DFT results

Ge-doped InGaZnO₄ (R3m, 6.25% of Ga sites, 7.7×10²⁰ cm⁻³), crystal with Ga and Zn in separate layers, periodic array of neutral dopants, at the undoped r2SCAN lattice, no spin-orbit coupling
functional: r²SCAN
remark: not checked against measurements
doped-to-undoped band velocity ratio at the Fermi surface, corrected for supercell band folding: 1.01
spectral weight retained by the unfolded band at EF: 98 %
Ge contribution to the band at the Fermi level: 2.1 %
replaced-atom character of the undoped band at the Fermi surface: 1.0 %

the aqueous conversion of [In(C2H7NO)(OH)(H2O)3]²⁺ (distorted octahedral, singlet, ligand bound by 1 alcohol OH and 1 amine N, protonated at coordinated alcohol O) to [In(C2H7NO)(OH)(H2O)4]²⁺ (octahedral, singlet, ligand bound by 1 amine N, protonated at alcohol O), balanced by liquid water; ligand, in any protonation state: ethanolamine
functional: LC-ωPBE-D3(BJ)/SMD//B3LYP-D4 with no outer waters
remark: not checked against measurements
standard Gibbs free energy change at 25 °C: 19.6 kJ mol⁻¹